DFT results

r²SCAN predicts that substitutional Pb on the Al site (PbAl) (next to 4 Ag and 8 Al) in monoclinic Ag6 Al5 (space group Cm) (1 in 15) has a mean density of states in a window of roughly ±0.4 eV centred on EF of 0.306 states/eV per atom.